First-principles data

C8H5ClN2O6 (space group P-1) by r2SCAN+rVV10 → E(VB) − E(VB−1) 0.00 eV
CoPdAu (space group P4/nmm) by r²SCAN → net spin moment 0.8 μB per atom
BiSeBr (space group Pnma) by r2SCAN+rVV10 → ⟨V<sub>Bader</sub>⟩(Bi) 24.3 Å^3, ⟨V<sub>Bader</sub>⟩(Se) 29.9 Å^3, ⟨V<sub>Bader</sub>⟩(Br) 35.1 Å^3
PrMn7O12 (space group R-3) by r2SCAN+U → shortest Mn–O bond length 1.94 Å, shortest Pr–O bond length 2.64 Å
Sc<sub>3</sub>SbO<sub>7</sub> (space group C222<sub>1</sub>) by r2SCAN shifted to the HSE06 gap → refractive index in the long-wavelength limit 1.99, high-frequency dielectric constant ε<sub>∞</sub> 3.98, refractive index at a wavelength of 589 nm 2.03, optical birefringence (λ → ∞) 0.019, birefringence at 589 nm 0.020, Abbe number 40
Al<sub>3</sub>ZnCa (space group I4mm) by r²SCAN → DOS at the Fermi level 0.21 per eV per atom
ScLaAs<sub>2</sub> (space group R-3m) by r²SCAN → imaginary dielectric function ε<sub>2</sub> (interband only) at 3 eV 11, imaginary dielectric function ε<sub>2</sub> (interband only) at 5 eV 8.6
NiMoSrP<sub>2</sub> (space group I-4m2) by r²SCAN → bulk modulus 87 GPa
ZnAu<sub>2</sub>La<sub>3</sub> (space group Cmmm) by r²SCAN → DOS at the Fermi level 0.70 per eV per atom
LaAuZn2In (space group I-4m2) by r²SCAN → total DOS at the Fermi energy calculated with SOC 0.66 per eV per atom
TaBiPb<sub>2</sub>O<sub>6</sub> (space group R-3) by HSE06 → computed band gap E<sub>g</sub> 2.8 eV
Ga<sub>4</sub>MnMgSe<sub>8</sub> (space group C2) by r2SCAN+rVV10 → formation energy relative to the convex hull 0.0 meV atom⁻¹, cohesive energy 3.64 eV atom⁻¹, mass per unit volume 4.72 g/cc
Mn<sub>2</sub>Ge (space group P-62m) by r²SCAN → occupation n_3d per Mn atom 5.8, E<sub>F</sub>-referenced center of mass of the occupied Mn 3d partial DOS -2.50 eV, occupation n_4s per Ge atom 1.5, E<sub>F</sub>-referenced center of mass of the occupied Ge 4s partial DOS -9.69 eV, occupation n_4p per Ge atom 3.3, E<sub>F</sub>-referenced center of mass of the occupied Ge 4p partial DOS -3.93 eV
VRu3P2 (space group Pmc21) by r²SCAN → C44 94.9 GPa, C55 125 GPa, C66 116 GPa
GaCo<sub>2</sub>Sc (space group P4/mmm) by r²SCAN → mean Bader effective charge Q<sub>B</sub> of Sc 1.43 e, mean Bader effective charge Q<sub>B</sub> of Co -0.60 e, mean Bader effective charge Q<sub>B</sub> of Ga -0.23 e
Ca2MgAg (space group P4/mmm) by r²SCAN → Ca 3d contribution to N(E<sub>F</sub>) in states per eV per Ca atom 0.85, Ag 4d contribution to N(E<sub>F</sub>) in states per eV per Ag atom 0.028
Sn<sub>6</sub>Pd<sub>4</sub>Ca (space group I-42m) by r²SCAN → reflectance at a wavelength of 450 nm 57 %, reflectance at a wavelength of 550 nm 57 %, reflectance at a wavelength of 633 nm 59 %, reflectance at a wavelength of 650 nm 59 %
C24H12Cl4O8S8 (space group C2/m) by r2SCAN+rVV10 → shortest H–O bond length 1.00 Å, shortest C–H bond length 1.08 Å, shortest C–O bond length 1.25 Å, nearest-neighbour C–C distance 1.35 Å, shortest C–S bond length 1.71 Å, shortest C–Cl bond length 1.73 Å
Y2MgRh5Si2 (space group P4/mbm) by r²SCAN → energy width ΔE of the hyperbolic window 0.00 eV, mean imaginary dielectric constant ε₂ due to interband transitions at wavelengths of 800 to 2500 nm 36
Ni<sub>3</sub>Mg<sub>2</sub>La (space group P6/mmm) by r²SCAN → bulk modulus 82 GPa
BiHP<sub>4</sub>O<sub>12</sub> (space group P-1) by r²SCAN → formation energy relative to the convex hull 0.0 meV atom⁻¹, cohesive energy 5.00 eV atom⁻¹, mass per unit volume 3.81 g/cc, E<sub>form</sub> (SOC) -2.061 eV atom⁻¹
Sn<sub>2</sub>Ni<sub>2</sub>Sr (space group C2/m) by r²SCAN → imaginary dielectric function ε<sub>2</sub> (interband only) at 0.5 eV 32, imaginary dielectric function ε<sub>2</sub> (interband only) at 0.75 eV 30, imaginary dielectric function ε<sub>2</sub> (interband only) at 1 eV 25, imaginary dielectric function ε<sub>2</sub> (interband only) at 1.25 eV 24, imaginary dielectric function ε<sub>2</sub> (interband only) at 1.5 eV 20, imaginary dielectric function ε<sub>2</sub> (interband only) at 2 eV 11
C12H10Br2N2Zn (space group P-1) by r2SCAN+rVV10 → C45 -1.0 GPa, C46 -1.8 GPa, C56 1.1 GPa
Pt<sub>2</sub>RhFe (space group P4/mmm) by r²SCAN → total DOS at the Fermi energy calculated with SOC 0.71 per eV per atom, cohesive energy with SOC 5.22 eV atom⁻¹